DFT results

According to rev-vdW-DF2, Al(CH3)2F* on W(110) (remark: a bond is so stretched that an adsorbate may be little more than its pieces; some starts fell apart, so it may be short-lived) has a d_min(Al–W), adsorbate Al to surface W of 2.59 Å, a d_min(C–W), adsorbate C to surface W of 2.36 Å, a d_min(H–W), adsorbate H to surface W of 2.01 Å, an intra-adsorbate C–H bond length of 1.16 Å and an intra-adsorbate Al–F bond length of 1.67 Å.